Computed values

We ran r2SCAN+rVV10 on a C atom (in C2H4; bonded to 2 H and C, and to Si of the surface) of reacted C2H4 (turned into C3H7 (with CH3 from the slab, on Si)) on amorphous SiO2 with 4.1 Si-CH3 per nm² (coverage 0.69 per nm²) (remark: one small patch, and a learned potential made the glass; other products may be lower) and found that its d_C-H is 1.10 Å, its C-C bond distance is 1.54 Å, its adsorbate–substrate bond distance d(C–Si) is 1.85 Å and its height z (z = 0 at the top heavy atom of the adsorbate-free surface) is -0.3 Å.
We ran r2SCAN+rVV10 on a C atom (bonded to H, N and C; one of 2 alike) of intact adsorbed pyridine on clean (-111) face of ZrO2 in the monoclinic phase (surface coverage 0.75 nm⁻²) and found that its d_C-H is 1.09 Å, its d_C-N is 1.34 Å, its C-C bond distance is 1.39 Å and its height z (z = 0 at the top heavy atom of the adsorbate-free surface) is 1.7 Å.
When a C atom (in C9H9O3Ru; bonded to 2 H and C, and to Ru of the surface) of the adsorbed product of the step Ru(dmbd)(CO)3 → C9H9O3Ru* + H* (Ru(dmbd)(CO)3 dissociates at a C-H bond of one of the diene's methyls; dmbd = 2,3-dimethylbutadiene) on clean Ru(0001) surface (surface coverage 0.99 nm⁻²) is calculated with r2SCAN+rVV10 (remark: the product may have lower forms), the d_C-H is 1.09 Å, the C-C bond distance is 1.45 Å, the adsorbate–substrate bond distance d(C–Ru) is 2.18 Å and the height z (z = 0 at the top heavy atom of the adsorbate-free surface) is 2.2 Å.
We ran r2SCAN+rVV10 on a C atom (in C2H3O2; bonded to 3 H and C) of reacted acetic acid (split into C2H3O2 (on Hf) and H (on O)) on hydroxylated monoclinic HfO2(001) surface (7.6 bridging OH/nm²) (surface coverage 0.95 nm⁻²) (remark: other products may be lower) and found that its d_C-H is 1.09 Å, its C-C bond distance is 1.50 Å and its height z (z = 0 at the top heavy atom of the adsorbate-free surface) is 2.7 Å.
We ran r2SCAN+rVV10 on a C atom (bonded to 2 H, N and C; one of 2 alike) of intact adsorbed SiH3(NEt2) on bare CoSi2(111), ending in a Si-Co-Si trilayer (coverage 0.91 per nm²) (remark: at best metastable, as a reacted form is lower) and found that its d_C-H is 1.09 Å, its d_C-N is 1.51 Å, its C-C bond distance is 1.52 Å and its height z (z = 0 at the top heavy atom of the adsorbate-free surface) is 2.5 Å.
When a C atom (bonded to 3 H and C; 2.4 Å above the adsorbate-free surface's top heavy atom) of intact adsorbed C2H6 on Ir(111) surface with a 1/4 ML (2×2) oxygen overlayer in fcc hollow sites (surface coverage 0.98 nm⁻²) is calculated with r2SCAN+rVV10, the d_C-H is 1.09 Å and the C-C bond distance is 1.51 Å.
When a C atom (bonded to 3 H and C) of intact adsorbed EtOH on amorphous Al2O3 surface at a coverage of 7.2 OH per nm² (surface coverage 0.90 nm⁻²) is calculated with r2SCAN+rVV10 (remark: one small patch, and a learned potential made the glass; the surface is metastable, as it has a lower form), the d_C-H is 1.09 Å, the C-C bond distance is 1.51 Å and the height z (z = 0 at the top heavy atom of the adsorbate-free surface) is 0.9 Å.
We ran r2SCAN+rVV10 on a C atom (in C8H13Pt; bonded to H and 2 C, and to 3 Mo of the surface; one of 2 alike) of the adsorbed product of the step Pt(MeCp)Me3 → Pt(MeCp)Me2* + Me* on clean Mo(110) surface (surface coverage 0.89 nm⁻²) (remark: the product may have lower forms) and found that its d_C-H is 1.10 Å, its shortest C-C bond distance is 1.50 Å, its longest C-C bond distance is 1.54 Å, its shortest C–Mo bond length to the surface is 2.38 Å, its d_max(C–Mo) to the surface is 2.60 Å and its height z (z = 0 at the top heavy atom of the adsorbate-free surface) is 1.9 Å.
We ran r2SCAN+rVV10 on a C atom (bonded to H and 2 C, and to Si of the surface; one of 4 alike) of intact adsorbed benzene on p(2×2) asymmetric-dimer reconstruction of clean Si(100) (surface coverage 0.85 nm⁻²) and found that its d_C-H is 1.09 Å, its shortest C-C bond distance is 1.49 Å, its longest C-C bond distance is 1.57 Å, its adsorbate–substrate bond distance d(C–Si) is 1.96 Å and its height z (z = 0 at the top heavy atom of the adsorbate-free surface) is 1.4 Å.
When a C atom (in C10H10Ru; bonded to H, 2 C and Ru; one of 8 alike) of reacted RuCp2 (rearranged) on bare (010) surface of NiSi (space group Pnma, b < a and b < c) (surface coverage 0.89 nm⁻²) is calculated with r2SCAN+rVV10 (remark: the thin slab distorts; the surface is metastable, as it has a lower form; other products may be lower), the d_C-H is 1.08 Å, the shortest C-C bond distance is 1.42 Å, the longest C-C bond distance is 1.43 Å, the d_C-Ru is 2.16 Å and the height z (z = 0 at the top heavy atom of the adsorbate-free surface) is 3.5 Å.
We ran r2SCAN+rVV10 on a C atom (bonded to H and 2 C, and to N of the surface; C-C 1.55 to 1.57 Å, C-surface N 1.49 Å) of intact adsorbed aniline on pristine β-Si3N4(0001) (surface coverage 0.67 nm⁻²) (remark: the surface is metastable, as it has a lower form) and found that its d_C-H is 1.09 Å and its height z (z = 0 at the top heavy atom of the adsorbate-free surface) is 1.0 Å.
When a C atom (in C2H5O3Zn; bonded to 2 H, O and C) of the adsorbed product of the step O-ZnEt* + O3 → O-Zn(OOOEt)* (earlier: ZnEt2 binds at O-H and loses Et as C2H6) on hydroxylated wurtzite ZnO(0001) with a bridging OH density of 5.6 × 10¹⁴ cm⁻² (surface coverage 0.92 nm⁻²) is calculated with r2SCAN+rVV10 (remark: the slab has an unscreened polarization field; the product may have lower forms), the d_C-H is 1.09 Å, the d_C-O is 1.43 Å, the C-C bond distance is 1.51 Å and the height z (z = 0 at the top heavy atom of the adsorbate-free surface) is 2.9 Å.
When a C atom (in C3H9Si; bonded to 3 H and Si; one of 3 alike) of reacted SiMe3Cl (split into C3H9Si (on O) and Cl (on In)) on amorphous InGaZnO4 surface at a coverage of 6.9 OH per nm² (surface coverage 0.86 nm⁻²) is calculated with r2SCAN+rVV10 (remark: one small patch, and a learned potential made the glass; the surface is metastable, as it has a lower form; other products may be lower), the d_C-H is 1.09 Å, the d_C-Si is 1.86 Å and the height z (z = 0 at the top heavy atom of the adsorbate-free surface) is 2.9 Å.
When a C atom (in C14H17Ru; bonded to H, 2 C and Ru, and to Ru of the surface) of reacted Ru(EtCp)2 (split into C14H17Ru (on Al and Ru) and H (on Ru)) on bare RuAl(110) (coverage 1.00 per nm²) is calculated with r2SCAN+rVV10 (remark: other products may be lower), the d_C-H is 1.12 Å, the shortest C-C bond distance is 1.43 Å, the longest C-C bond distance is 1.46 Å, the d_C-Ru is 2.23 Å, the adsorbate–substrate bond distance d(C–Ru) is 2.29 Å and the height z (z = 0 at the top heavy atom of the adsorbate-free surface) is 2.2 Å.
We ran r2SCAN+rVV10 on a C atom (in C3H9Si; bonded to 3 H and Si; one of 3 alike) of the adsorbed product of the step S-H* + SiMe3(NMe2) → S-SiMe3* + HNMe2 on Ge(100)-(2×1):H,SH with one of each on every dimer and all SH along the same edge of the row (surface coverage 0.78 nm⁻²) (remark: the product may have lower forms) and found that its d_C-H is 1.09 Å, its d_C-Si is 1.87 Å and its height z (z = 0 at the top heavy atom of the adsorbate-free surface) is 1.3 Å.
We ran r2SCAN+rVV10 on a C atom (bonded to H, N and 2 C; one of 6 alike) of gaseous tris(N,N'-diisopropylformamidinato)yttrium (Y(iPr-fmd)3) (single molecule in vacuum) and found that its d_C-H is 1.10 Å, its d_C-N is 1.45 Å, its shortest C-C bond distance is 1.52 Å and its longest C-C bond distance is 1.53 Å.
When a C atom (bonded to 2 H and 2 C) of gaseous cyclopentadiene (CpH) (isolated molecule) is calculated with r2SCAN+rVV10, the d_C-H is 1.10 Å, the shortest C-C bond distance is 1.49 Å and the longest C-C bond distance is 1.50 Å.